Calculated properties

Cd2MgO5Zn2 (space group C2221)
functional: DFT (PBEsol)
electron effective mass: 0.12 electron masses

MoNbTe8W2 (space group P3m1)
functional: optB86b-vdW
density of states within about 0.4 eV of the Fermi level: 0.341 states/eV per atom

BaGeNa2SSe3 (space group Cm)
functional: GLLB-SC
electron effective mass: 0.54 electron masses

Mn2Fe3Ge (space group P63/mmc)
functional: r2SCAN meta-GGA
transverse speed of sound in a polycrystal: 3.231 km/s
elastic Debye temperature: 450.8 K